Crystal & Space group & Case & Method & Calculated energy gap [eV] \\
\hline
HfTiN & Pmn21 & - & GGA-PBE & 0.00 \\
CSi9 & I-4 & [100]–[001] shear strain: +4.5% & LDA & 0.38 \\
ZnBaOSe & Pm & under biaxial strain of +3% in the (001) plane & HSE03 & 1.89 \\
Ni3In2PBr & R3m & +1% biaxial strain in the (0001) plane & r²SCAN & 0.00 \\